Compound & System & Method & Remark & Result \\
\hline
hydroxylated α-cristobalite SiO$_{2}$(101) with 4.9 single silanols per nm² & etch step (*CH2)(*O)2SiF + H2O(g) → (*O)2SiF(OH) + *CH3 (H2O breaking the Si-C back bond; CH2 in place of one of the site's O neighbours), 1.63 nm² cell & r2SCAN+rVV10 & not checked against measurements & adsorption energy of the unreacted molecule (negative = exothermic) -0.60 eV; ΔE$_{rxn}$ (separated reactants → product) -0.13 eV \\
otherwise H-terminated Si(001)-(2×1) & reaction NH3(g) → NH2* + H* (dissociative adsorption) at neighbouring atoms of two dimers in one row (bare Si and bare Si), 2.36 nm² cell & RPBE//r2SCAN+rVV10 & not checked against measurements & precursor-state adsorption energy before reaction (negative = bound) -1.01 eV; reaction energy ΔE, separated reactants → product -2.08 eV \\